First-principles data

| Crystal | Symmetry | System | Functional | Result |
|---|---|---|---|---|
| CsRb2TcO4 | I-42m | - | MACE-MPA-0 (machine-learned potential) | bulk modulus K 23 GPa |
| Hf4CoAg | P4/mmm | - | DFT (r2SCAN) | cell length a 3.182 Å; cell parameter along the c axis 11.34 Å |
| PbSnSSe | Cm | (010) surface, slab thickness = 4.2 Å | DFT-LDA | VBM depth below vacuum 5.25 eV |
| niobium digermanide | P3₂12 | Bi(Ge), sublattice concentration 1/18 | hybrid DFT (HSE06) | average DOS within approximately ±0.4 eV of the Fermi level 0.292 states/eV per atom |
| Hf2Cu2GeSiBi2 | P-4m2 | - | DFT (PBEsol) | volume 18.8 Å³/atom |
| yttrium scandium gallium nitride Y₂Sc₃GaN₆ | C2/m | (100) surface, slab thickness = 20.6 Å | DFT (r2SCAN) | VBM depth below vacuum 3.09 eV |
| SrRhAl4Si2 | P4/mmm | Tl substituting for Al, 1 in 16 | hybrid DFT (HSE06) | average DOS within approximately ±0.4 eV of the Fermi level 0.187 states/eV per atom |
| AuCuSn2 | P1 | Ge substituting for Sn (site 3 of 6), 1 in 12 | hybrid DFT (HSE06) | average DOS within approximately ±0.4 eV of the Fermi level 0.324 states/eV per atom |